Calculated properties

With HSE06, we obtain for the Sn-F pair (Sn_{Si}–F_{i}) in silicon (charge 0, spin 1/2, about Cs symmetry, nucleus: Si with 4 Si at 2.33 to 2.36 Å, 5.44 Å from the atom with the most spin) (remark: this charge is never the stable one; probably depends on the cell's size; the isotropic part lacks core polarization) a ²⁹Si a_iso of -33.6 MHz and an anisotropic HF interaction constant b for ²⁹Si (defined by A∥ = a + 2b) of -1.52 MHz. With PBEsol on HSE06 geometries, we obtain for the C-F pair (C_{i}–F_{i}) in 4H-silicon carbide (4H polytype, charge -2, spin 1/2, about Cs symmetry, nucleus: Si with 5 C at 1.86 to 1.95 Å, 1.87 Å from the atom with the most spin) (remark: the isotropic part lacks core polarization) a ²⁹Si a_iso of 12.8 MHz and an anisotropic HF interaction constant b for ²⁹Si (defined by A∥ = a + 2b) of -0.10 MHz.